DFT results

* LaAl2Si2 (P-3m1), +3% biaxial strain in the (0001) plane, other dimensions held: PBEsol+SOC density of states within about 0.2 eV of the Fermi level 0.395 states/eV per atom
* Al3W (P4/mmm): r2SCAN+rVV10 (remark: doubtful) density of states within about 0.2 eV of the Fermi level 0.428 states/eV per atom, mean Fermi velocity 6.477 10⁵ m/s
* Ba3MgAg2 (P4/mmm), on the lattice of Ca3MgAg2: r2SCAN+SOC density of states within about 0.2 eV of the Fermi level 0.901 states/eV per atom
* ZnHf4GeC2 (P-6m2): r²SCAN (remark: doubtful: the average over energy may be far from the value at the Fermi level itself, and can even change the other way) density of states within about 0.2 eV of the Fermi level 0.375 states/eV per atom
* WFr2OCl5 (I4mm), (001)-plane biaxial strain: +3%, cell clamped out of plane: HSE12 (remark: doubtful: the average over energy may be far from the value at the Fermi level itself, and can even change the other way) density of states within about 0.2 eV of the Fermi level 0.528 states/eV per atom
* SnNi (P2_13): HSE12s density of states within about 0.2 eV of the Fermi level 0.244 states/eV per atom
* PtIrNiMn (Pmmm), in the VNiIrPt lattice: PBEsol+SOC density of states within about 0.2 eV of the Fermi level 1.106 states/eV per atom, largest spin moment on one atom 3.077 μB, largest orbital moment on one atom, in size 0.125 μB
* RhV (Cmmm), under uniaxial strain of +0.8% in the [001] direction: LDA density of states within about 0.2 eV of the Fermi level 0.813 states/eV per atom, mean Fermi velocity 2.761 10⁵ m/s, energy relative to the unstrained cell 0.766 meV/atom, uniaxial stress, positive in tension 2.756 GPa